Formula  Symmetry  Case  Method  Remark  Result
Nb3LaO9  P63/m  -  r2SCAN, with faces that a learned potential relaxed and DFT didn't  -  E_f (5 nm NP, from slabs relaxed by MLIP, not DFT) -2.827 eV/atom
Ti16Sr16O47S  Fmm2  -  DFT-r2SCAN  -  formation energy from the elements -3.4 eV/atom
InAlO3  C2/m  -  DFT-HSE06  -  volume per atom 12 Å³ per atom
Zr3Hf4PbO16  P1  -  DFT-r2SCAN  -  volume per atom 11 Å³ per atom
Nb4Cu5O12(111) surface  C2/m  -  DFT-r2SCAN  may be polar  surface energy 0.7 J m⁻²
Al4RhRu3Sc2  Amm2  -  DFT-r2SCAN  -  net magnetization 0.0 μ_B/atom
Rb2TeO3  P21/c  -  r2SCAN+rVV10  -  energy of the next band above the CBM at the same k-point, relative to the CBM 0.20 eV; minimum splitting between the top two valence bands near the VBM 0.00 eV; minimum eigenvalue of the hole effective-mass tensor 2.14 m₀; hole effective mass in the heaviest direction 7.25 m₀; magnitude of the exchange splitting of the valence band edge 0.00 eV; splitting between the top two valence bands at the VBM 0.11 eV
W3TaAgS8  P63/mmc  -  DFT-r2SCAN  -  theoretical density 7.17 g/cm³; cohesive energy (E_coh) 5.37 eV/atom
Hf7N7Te3  P-6m2  -  DFT-PBEsol  -  volume per atom 16 Å³ per atom
Al2Ge5O13  P-1  -  DFT-HSE06  -  theoretical electronic band gap 4.8 eV
Sn5Pt3Mg  Imm2  -  DFT-PBEsol  -  theoretical electronic band gap 0.0 eV
Ga3Cd10O16  R-3m  -  DFT-r2SCAN  -  theoretical density 7.04 g/cm³; formation energy ΔEcp relative to the most competing phases 107 meV/atom; cohesive energy (E_coh) 3.54 eV/atom; total DOS at the Fermi energy 0.41 per eV per atom
Nb5Ge4  P1  He interstitial defect  DFT-r2SCAN  -  interstitial helium binding energy -1.18 eV; volume occupied by a single inserted He atom 3.4 Å^3; change in the cell's net magnetic moment due to a single helium interstitial 0.00 Bohr magnetons
AgY4Na3Se6S2  R-3m  -  evGW0  -  theoretical electronic band gap 3.5 eV
Ba3Ca2Bi3  P63/mcm  -  r2SCAN+rVV10  -  net magnetization 0.1 μ_B/atom
TaInBi2O7(110) surface  Imma  -  DFT-r2SCAN  perhaps lowered by a distortion  surface energy 0.9 J m⁻²
BaSc4Ru4  Pmmn  -  DFT-r2SCAN  -  γ (most stable face and termination) 0.01 J m⁻²; WF of the most easily formed facet in its most stable termination 2.49 eV
IrBa5O8  P-1  -  DFT-r2SCAN  -  formation energy from the elements -2.4 eV/atom
MnCoO2  R-3m  -  r2SCAN+U  -  oxygen evolution overpotential η 0.35 V; free energy change from *OH to *O 1.58 eV; Gibbs free energy of OH adsorption 1.34 eV; distance of the descriptor ΔG(*O) − ΔG(*OH) from 1.6 eV 0.02 eV
Sn4Ru8Ta3TiSr2K  P4/mmm  -  r2SCAN+rVV10  -  net magnetization 0.0 μ_B/atom
Cr3Al2N6(10-12) surface  P6322  -  DFT-r2SCAN  may be polar  surface energy 2.4 J m⁻²
PtNi9  P4/mmm  -  DFT-r2SCAN  -  theoretical density 10.79 g/cm³; formation energy ΔEcp relative to the most competing phases 49 meV/atom; cohesive energy (E_coh) 4.74 eV/atom; total DOS at the Fermi energy 1.25 per eV per atom
Cd4NO3F7  Cm  -  HSE06+D3  -  theoretical Eg^dir 4.33 eV; theoretical band gap in the presence of spin-orbit coupling 4.33 eV; theoretical density 5.64 g/cm³; formation energy ΔEcp relative to the most competing phases 51 meV/atom
HgTiTeO6  P312  -  DFT-HSE06  -  theoretical electronic band gap 2.7 eV